HSE06 ΔSCF on r²SCAN geometries predicts that a copper–gallium defect pair (Cu_i–Ga_Si) in α-quartz silicon dioxide (P3221) (charge 0, atom: Ga with 4 O at 1.77 to 1.87 Å, part of the defect) (remark: such values missed their lab check, which had only other elements) has a Ga 2p core-level binding energy shift relative to substitutional Ga on the Si site in charge state -1 of 1.43 eV.
optB88-vdW//rev-vdW-DF2 gives the surface step NH3* + O* → NH2* + OH* on the Hf/N-terminated (100) face of HfN (remark: not checked against measurements) an energy of reaction with all species adsorbed separately of -0.61 eV.
optB86b-vdW predicts that a bilayer of GaSe-type Ga2SeTe (Te-Ga-Ga-Se from the bottom) on SnSe2 in AbC AbbA stacking (sites labeled bottom to top, uppercase for anions and lowercase for cations, strained to the same lattice parameter) (remark: not checked against measurements; rough, as the gap is nearly or fully closed; sensitive to the choice of valence shells) has a d_int (distance between the layers' facing atomic planes) of 3.142 Å.
RPBE predicts that S at the Mo/TaN coincidence phase boundary, (110) plane of Mo against the N-terminated (0001) plane of WC-type TaN (solute coverage 1 atom per 1.05 nm², 15:14 coincidence cell, 0.4° rotation, TaN strained 1.4% and -0.7%) (remark: the same calculation in r2SCAN missed its lab check; an idealized interface, with no sites tried inside the TaN; the fracture surfaces are metastable) has a Rice-Wang ΔW_sep per solute, solute retained on the cleaved Mo surface (< 0 embrittling) of -3.81 eV.
r²SCAN predicts that Mo on Si's site at the Si core of the basal 90° Shockley partial in SiC (P63mc) (4H polytype, Burgers vector 1/3⟨1-100⟩, line along ⟨11-20⟩, glide plane (0001), core structure: glide set, with the single-period reconstruction, one defect per 12.3 Å of line) (remark: this method missed its lab check in Si) has a dislocation binding energy of the defect with charge 0, positive if attractive of 1.13 eV and a dislocation binding energy of the defect with charge +1, positive if attractive of 1.29 eV.
HSE06 on r²SCAN geometries gives an O atom (bonded to 3 In and 1 Ga at 1.90 to 2.52 Å) in amorphous In-Ga mixed oxide with a molar In-to-Ga ratio of 2:1 (pristine structure from quench run 7) (remark: such values missed their lab check; a learned potential made the glass; the sign means little, as η is near 1) a ¹⁷O quadrupolar coupling constant C_Q of 3.33 MHz.
binary-encounter-Bethe (BEB) theory on G0W0 levels//ωB97X-D3(BJ) predicts that gaseous AlMe(SiMe3) (name: methyl(trimethylsilyl)aluminium) (remark: not checked against measurements) has a total ionization cross section at an incident electron energy of 8 eV of 0.329 Å², a total ionization cross section at an incident electron energy of 10 eV of 1.08 Å², a total ionization cross section at an incident electron energy of 12 eV of 2.20 Å², a total ionization cross section at an incident electron energy of 15 eV of 4.73 Å², a total ionization cross section at an incident electron energy of 20 eV of 9.90 Å² and a total ionization cross section at an incident electron energy of 30 eV of 16.4 Å².
TASK on r²SCAN geometries gives AlSb (F-43m) with O on 1.56% of the Sb sites (2.7×10²⁰ cm⁻³) (periodic array of neutral dopants, at the undoped r2SCAN+rVV10 lattice, site symmetry 3m, no spin-orbit coupling) (remark: not checked against measurements) a zone-folding-corrected conduction-band group velocity relative to the undoped band's, at the Fermi level that one electron per dopant would give of 0.88, a spectral weight of the unfolded conduction band at the level corresponding to one electron per dopant of 69 %, an O contribution to the conduction band at the energy reached by filling it with one electron per dopant of 0.7 % and a conduction-band character from the original atom on the dopant site before substitution, at the one-electron-per-dopant Fermi level of 0.9 %.
HSE gives regular Si-O bond near the a-Al2O3/a-SiO2 interface (0.4 Å into the amorphous Al2O3 from interface 1, total charge 0, reaction: among the atoms of Si-O + a free H atom, a step that breaks Al-O, Al-O and Al-O and forms Al-O and O-H) (remark: one path at one site in one model; a more direct path may be much lower; not checked against measurements) a forward energy barrier of 1.65 eV and a reverse barrier of 0.78 eV.
r²SCAN ΔSCF on r²SCAN+rVV10 geometries predicts that a surface Hf atom (bonded to 6 O, and to O of the adsorbate; 1.1 Å below the adsorbate-free surface's top heavy atom) beside reacted HCOOH (split into CHO2 (on Hf) and H (on O)) on hydroxylated m-HfO2(001) at a bridging OH coverage of 7.6 nm⁻² (surface coverage 0.95 nm⁻²) (remark: its lab check passed, but had no case like this; other products may be lower; less sure for a transition metal in a compound) has a hafnium 4f7/2 core-electron binding energy shift (ΔCEBE) from the same level in the substrate of 0.42 eV, a Hf 4f7/2 XPS shift due to initial-state effects, measured from the substrate's own peak of 0.19 eV and a ΔBE_final(Hf 4f7/2) vs. substrate peak of 0.23 eV.
HSE gives P migration by the vacancy mechanism in zinc-blende CdTe (F-43m) (path: the lowest for long-range travel, on Te's site, paired with a vacancy of Te, charge +1) (remark: not checked against measurements) a migration barrier E_m of 1.86 eV, a migration volume (positive if pressure raises the barrier) of -27.3 Å^3, a strain derivative of the migration barrier for biaxial strain in the (001) plane (tensile positive), minimum over orientations of -27 meV/%, a strain derivative of the migration barrier for biaxial strain in the (001) plane (tensile positive), maximum over orientations of 185 meV/%, a min. dE_m/dε over orientations (uniaxial stress ∥ [110], tensile ε > 0) of -16 meV/% and a largest (most positive) strain coefficient of the migration energy among orientations, under uniaxial tension along [110] of 99 meV/%.
ωB97X-D3(BJ) predicts that gaseous Ru(CO)2(tBu-dad) (name: dicarbonyl(1,4-di-tert-butyl-1,4-diazabutadiene)ruthenium) (remark: a ground state's spin is unsure) has a q_Hirshfeld(Ru) of 0.34 e, a net Hirshfeld charge of each carbonyl (CO) ligand of -0.09 e, a Hirshfeld charge on the 1,4-di-tert-butyl-1,4-diazabutadiene ligand of -0.14 e, a Hirshfeld spin density on Ru of 1.00, a Hirshfeld-integrated spin density on each CO fragment of 0.04 and a Hirshfeld spin population on the 1,4-di-tert-butyl-1,4-diazabutadiene ligand of 0.92.
B3LYP-D4/C-PCM gives the aqueous cleavage of the Si-Si bond of SiF3-Si(SiH3)(GeH3)2 (a cluster model of SiGe) by HF (3 further explicit waters, etchant at 1 mol/L, associative path) (remark: this method missed its lab check; B3LYP-D4 and ωB97M-V disagree, so the saddle may be misplaced; a lower path may exist) a rise in G at 25 °C evaluated between the same two points as the ωB97M-V barrier of 119.5 kJ mol⁻¹.
r²SCAN predicts that an O atom (bonded to 1 In and 2 Ga; 2.67 Å from the defect) at an O vacancy (charge +2; the missing O was bonded to 2 In and 2 Ga; nearest metals In at 2.2 Å, Ga at 2.3 Å, Ga at 2.4 Å, In at 2.7 Å and Ga at 3.3 Å) in InGaZnO4 in the amorphous state (remark: such values missed their lab check; a learned potential made the glass) has a ¹⁷O quadrupolar coupling constant C_Q of -4.75 MHz and an EFG asymmetry parameter η of 0.63.
LAK on r²SCAN geometries gives an O atom (bonded to 1 In and 2 Ga; 2.91 Å from the defect) at interstitial H (charge +1; as a hydroxyl; nearest metals Ga at 2.3 Å, Ga at 2.4 Å, Ga at 2.7 Å, Ga at 3.0 Å and Ga at 3.0 Å) in amorphous 1:4:1 indium-gallium-zinc oxide (remark: such values missed their lab check; a learned potential made the glass) a ¹⁷O quadrupolar coupling constant C_Q of 5.05 MHz.
RPBE//rev-vdW-DF2 gives the reaction Ni(tmeda)Cl* → NiCl* + tmeda* on Al-terminated NiAl(100) (tmeda: tetramethylethylenediamine) (remark: this method puts whole depositions too far uphill) an energy of reaction with all species adsorbed separately of 0.18 eV.